Si substituting for Mo at the coincidence interface of tetragonal MoSi2(110) with Ti(0001), substituting on the most compressed Mo site, one antisite atom per 0.71 nm², matched at 4:9 surface cells, rotated by 0.1°, Ti strained by 2.8% and 2.5% by DFT-r2SCAN (remark: not checked against measurements; an idealized interface, with no sites tried inside the Ti) => E_seg relative to a substitutional site in bulk MoSi₂ (negative if bound) -1.41 eV
hexafluoroacetylacetone (enol) adsorbed on bare bixbyite Y2O3(111), coverage 0.52 per nm², reacted: split into C5HO2F6 (on Y) and H (on O), 1 O-H bond opened by HSE06-D3//r2SCAN+rVV10 (remark: not checked against measurements; other products may be lower) => reactive adsorption energy relative to the gas-phase molecule (negative = exothermic) -3.88 eV
amorphous In-Ga-Zn-O (In:Ga:Zn = 2:1:2), O atom (bonded to 1 Ga and 3 Zn; 2.72 Å from the defect) at an O vacancy holding one H (charge +1; as H on metal; the missing O was bonded to 1 In, 1 Ga and 2 Zn; nearest metals Zn at 2.0 Å, Zn at 2.0 Å, Ga at 2.2 Å, In at 2.9 Å and Zn at 3.1 Å) by DFT-r2SCAN (remark: such values missed their lab check; a learned potential made the glass; includes a lasting rearrangement of the glass) => C_Q (e²qQ/h) of ¹⁷O -4.06 MHz, EFG asymmetry parameter η 0.45
the reaction 2 RuH2(PF3)4(g) + 9 SiH2Cl2(g) → Ru2Si3(s) + 6 SiHCl3(g) + 8 PF3(g) + 8 H2(g) by optB88-vdW//rev-vdW-DF2 (remark: this method missed its lab check, putting depositions too far uphill) => reaction energy (electronic) 0.92 eV, reaction free energy ΔG(T = 200 °C, pi = 1 bar for each gas) -6.63 eV, reaction free energy ΔG(T = 300 °C, pi = 1 bar for each gas) -8.03 eV, reaction free energy ΔG(T = 400 °C, pi = 1 bar for each gas) -9.42 eV
amorphous In-Ga-Zn oxide (In:Ga:Zn = 2:2:1), O atom (bonded to 3 In and 1 Ga; 3.89 Å from the defect) at interstitial H (charge -1; as a hydroxyl; nearest metals Ga at 2.7 Å, In at 2.7 Å, In at 2.8 Å, In at 2.9 Å and In at 3.1 Å) by DFT-r2SCAN (remark: not checked against measurements; a learned potential made the glass; metals trap two of the electrons, and in HSE06 such forms are almost never as stable as charge +1; without the cell's charged background, about 0.2 eV higher per unit of positive charge; with the core hole its sign may differ) => O 1s binding energy shift without final-state effects, relative to the O average in the defect-free film 0.49 eV, initial-state oxygen 1s core-electron binding energy minus that of the same atom without the defect -0.03 eV
beta-N₄Si₃, Bi incorporated on the Si sublattice (Bi_Si), net spin 0 μB at charge -1 and 1 μB at charge -2 by DFT-r2SCAN (remark: it has rearranged away from the named sites; such values missed their lab check) => emission FWHM at 0 K for hole capture in charge state -2 0.51 eV
gas-phase reaction SiHBr3 → SiBr3 + H by r2SCAN-D4//PBE0-D3(BJ) => DH_298 (bond dissociation enthalpy) 347.3 kJ mol⁻¹
H_i in a-In-Ga-Zn-O (In:Ga:Zn = 1:4:1), charge 0, with H bonded to Zn at 1.75 Å, Ga at 2.13 Å, and 2.22 Å from the nearest O by DFT-r2SCAN (remark: a learned potential made the glass) => q_Bader(H) -0.12 e
a-Al₂O₃ with a surface OH coverage of 7.2 per nm², reaction O-H* + MoO2Cl2 → O-MoO2Cl* + HCl at a full inhibitor layer of 1,3-diisopropylimidazol-2-ylidene (bound by IiPr → IiPr*; 0.9 per nm²), 1.11 nm² cell, gas at 10 Pa by transition-state theory on r2SCAN+rVV10 (remark: not checked against measurements; one patch of a glass that a learned potential made; the slab has a lower form; with estimated vibrations) => common logarithm of the net per-site reaction rate in s⁻¹ at 250 °C, competition from other reactions ignored 4.2, common logarithm of the net per-site reaction rate in s⁻¹ at 400 °C, competition from other reactions ignored 4.2, common logarithm of the net per-site reaction rate in s⁻¹ at 550 °C, competition from other reactions ignored 4.1
CsCl-type LaMg, r2SCAN structure by PBEsol + Boltzmann transport with a constant mean free path (remark: not checked against measurements) => transverse orbital magnetoresistance Δρ/ρ at Bλ = 100 T nm (averaged over three axes) 0.56 %, transverse orbital magnetoresistance Δρ/ρ at Bλ = 1000 T nm (averaged over three axes) 13 %, orbital magnetoresistance with field parallel to current (average of three axes, B times mean free path = 100 T nm) 0.36 %, orbital magnetoresistance with field parallel to current (average of three axes, B times mean free path = 1000 T nm) 9.3 %
clean (110) surface of tungsten, bis(tert-butylimido)bis(dimethylamido)molybdenum adsorbed on a full inhibitor layer of trimethoxy(propyl)silane (bound by Si(nPr)(OMe)3 → SiC5H13O2* + CH2O* + ½ H2; 2.0 per nm²), less one molecule per cell,, 1.48 nm² cell by optB88-vdW//r2SCAN+rVV10 (remark: not checked against measurements; the reference layer relaxed to a lower form) => E_ads of the molecule (negative = bound) -1.64 eV
wurtzite GaN with Sr on 12.5% of the cation sites and Hf on 12.5% of the cation sites, stress-free, one quasi-random Ga36Sr6Hf6N48 cell, single domain by r2SCAN+rVV10 (remark: not checked against measurements) => piezoelectric tensor element e33 0.94 C/m², piezoelectric tensor element e31 -0.44 C/m², piezoelectric tensor element e15 -0.30 C/m², piezoelectric stress constant e31,f of a clamped thin film -0.83 C/m²
surface reaction SiH₃SiH₂_ads → SiH₃_ads + SiH₂_ads on TaSi₂(101̄2), Si termination by optB88-vdW//rev-vdW-DF2 (remark: the same calculation in rev-vdW-DF2 missed its lab check; only an estimate, as no saddle converged) => energy barrier for the surface reaction from the adsorbed initial state 0.11 eV
the Σ33 (118)[1-10] symmetric tilt grain boundary in fcc Al by RPBE (remark: not checked against measurements) => W_sep (work of separation) 1.31 J m⁻²
one Pd atom on free-standing pristine monolayer WSe₂ in the 1H phase, under 2% biaxial tension by r2SCAN+rVV10 (remark: this method missed its lab check) => −ΔE_ads at the most stable site, relative to the free atom 2.40 eV, saddle-point energy for permeation relative to the free atom 0.47 eV, most favourable site energy per Pd atom relative to bulk Pd 2.04 eV, energy at the through-sheet saddle point with respect to bulk palladium 4.91 eV
indium zinc oxide (amorphous, 5 In per 1 Zn), In atom (bonded to 6 O; 2.57 Å from the defect) at an O vacancy holding two H (charge +2; as one H on metal and a hydroxyl; the missing O was bonded to 4 In and 1 Zn; nearest metals Zn at 2.0 Å, In at 2.3 Å, In at 2.6 Å, In at 2.7 Å and In at 2.8 Å) by LAK on r2SCAN geometries (remark: such values missed their lab check, which had only other elements; a learned potential made the glass; the sign means little, as η is near 1) => nuclear quadrupole interaction constant C_Q(¹¹⁵In) 160 MHz
HfCp(NMe2)3 adsorbed on Co(0001), with a full layer of H in fcc hollows, coverage 1.19 per nm², intact by rev-vdW-DF2 (remark: not checked against measurements) => adsorption energy, defined as E(adsorbate/surface) − E(surface) − E(free adsorbate) -0.88 eV
gas-phase dissociation SiCl2(OSiMe3) → SiCl2 + OSiMe3 by ωB97M-V//ωB97X-D3(BJ) (remark: not checked against measurements) => dissociation energy at 0 K 3.71 eV
clean (110) surface of molybdenum, reaction Mo(cht)(CO)3 → Mo(cht)(CO)2* + CO* (Mo(cht)(CO)3 = tricarbonyl(cycloheptatriene)molybdenum), 1.12 nm² cell by optB88-vdW//r2SCAN+rVV10 (remark: r2SCAN+rVV10 missed its lab check on barriers; a higher saddle may lie on the way) => ΔE‡ relative to the separated reactants -4.64 eV
gaseous GaO(OH)⁻, doublet, anion of: hydroxooxogallium by ωB97X-D3(BJ) => ω_harm (mode 1 of 6, numbered by increasing wavenumber) 177 cm-1, ω_harm (mode 2 of 6, numbered by increasing wavenumber) 334 cm-1, ω_harm (mode 3 of 6, numbered by increasing wavenumber) 534 cm-1, ω_harm (mode 4 of 6, numbered by increasing wavenumber) 754 cm-1, ω_harm (mode 5 of 6, numbered by increasing wavenumber) 793 cm-1, ω_harm (mode 6 of 6, numbered by increasing wavenumber) 3837 cm-1
amorphous MoO₃ with 4.1 × 10¹⁴ OH/cm² (model of Mo native oxide), reaction OH* + aniline → NHPh* + H2O, 1.46 nm² cell, gas at 10 Pa by transition-state theory on rev-vdW-DF2//r2SCAN+rVV10 (remark: this method missed its lab check on sticking probabilities; an electron probably moves on adsorption; an upper limit; one patch of a glass that a learned potential made; the adsorbed molecule is an ion; with estimated vibrations) => Arrhenius activation energy of the reaction from the adsorbed state at 250 °C 1.15 eV, log10 of the rate constant from the adsorbed state in s⁻¹ at 250 °C 0.8
gas-phase protolysis Si(CH3)3(N(CH3)2) + HCOOH → Si(CH3)2(N(CH3)2)(OCHO) + CH4 by r2SCAN-D4//ωB97X-D3(BJ) => heat of reaction ΔH at 298 K -122.0 kJ mol⁻¹
reaction dmap* → CH3N(CH3)CH2C(CH3)O* + H* on Ni/Si-terminated NiSi(010) (axes b < a < c), dmap: 1-dimethylamino-2-propoxide by RPBE//rev-vdW-DF2 (remark: the barrier may be too low, as DFT didn't follow the whole path) => energy barrier for the surface reaction from the adsorbed initial state 1.28 eV
pristine ruthenium (0001) substrate, surface Ru atom (bonded to 9 Ru, and to I of the adsorbate; level with the adsorbate-free surface's top heavy atom; one of 3 alike) beside intact adsorbed EtI, coverage 0.99 per nm² by r2SCAN on r2SCAN+rVV10 geometries (remark: at best metastable, as a reacted form is lower) => Bader charge on Ru in the ground state -0.04 e, final-state Bader charge of Ru, including the core-hole charge -0.31 e, CLS_max − CLS_min for Ru 3d5/2 over like atoms (initial state) 0.08 eV
p(2×2) asymmetric-dimer structure of clean Si(100), reaction PH2(tBu) → PH(tBu)* + H* (PH2(tBu) = (tert-butyl)phosphine), 1.18 nm² cell, gas at 10 Pa by transition-state theory on r2SCAN+rVV10 (remark: this method missed its lab check on sticking probabilities; a lower path may exist) => Arrhenius activation energy of the reaction from the adsorbed state at 250 °C 0.43 eV, base-10 logarithm of the Arrhenius A factor for reaction from the adsorbed precursor state in s⁻¹ at 250 °C 12.9, log10 of the rate constant from the adsorbed state in s⁻¹ at 250 °C 8.8, log10 of the backward rate constant (s⁻¹) at 250 °C 3.0, log10 of the forward rate per site in s⁻¹ at 250 °C, ignoring the reverse reaction 4.4
Cl2 adsorbed on hydroxylated wurtzite ZnO(10-10), with 3.0 terminal OH, 3.0 bridging OH and 3.0 H2O per nm², coverage 0.75 per nm², intact by ωB97M-V//r2SCAN+rVV10 (remark: not checked against measurements) => adsorption energy, defined as E(adsorbate/surface) − E(surface) − E(free adsorbate) -0.13 eV
reaction Mo(CO)(N₂)⁺(g) → Mo(N₂)⁺(g) + CO(g) by ωB97M-V//ωB97X-D3(BJ) (remark: not checked against measurements) => D(0 K) 1.20 eV
a-SiO₂ with a surface OH coverage of 4.1 per nm², reaction Ru(acac)2(CO)2 → Ru(acac)2(CO)* + CO (Ru(acac)2(CO)2 = bis(acetylacetonato)dicarbonylruthenium) at a full inhibitor layer of bis(dimethylamino)dimethylsilane (bound by SiMe2(NMe2)2 + H* → SiC4H12N* + C2H7N; 2.1 per nm²), 1.45 nm² cell, gas at 10 Pa by transition-state theory on r2SCAN+rVV10 (remark: not checked against measurements; one patch of a glass that a learned potential made; the slab has a lower form; with estimated vibrations) => common logarithm of the net per-site reaction rate in s⁻¹ at 150 °C, competition from other reactions ignored -23.3, common logarithm of the net per-site reaction rate in s⁻¹ at 250 °C, competition from other reactions ignored -19.6, common logarithm of the net per-site reaction rate in s⁻¹ at 350 °C, competition from other reactions ignored -17.0
the reaction Ti(NH)Br* → Ti(HBr)N* on N/Ti-terminated TiN(100) by rev-vdW-DF2 (remark: this method missed its lab check) => energy barrier for the surface reaction from the adsorbed initial state 3.05 eV
Cu(100) with one Cu atom 5.4 Å below the surface replaced by F by r2SCAN+rVV10 on rescaled rev-vdW-DF2 geometries (remark: the same calculation in rev-vdW-DF2 missed its lab check on pure metals) => E_f(F_Cu) vs. HF(g) − 0.5 H₂(g) and solid Cu 1.88 eV
wurtzite-type GaN with zinc substituted on 6.25% and tungsten on 2.08% of the cation sites, stress-free, one quasi-random Ga44Zn3WN48 cell, single domain by DFT-HSE06 (remark: not checked against measurements) => C11 351 GPa, C12 131 GPa, C13 96 GPa, C33 370 GPa, C44 94 GPa
nitrogen adatom on a free-standing trigonal-prismatic (2H) MoS₂ monolayer by r2SCAN+rVV10 => q at EF = E_VBM + Eg/2 0.00 e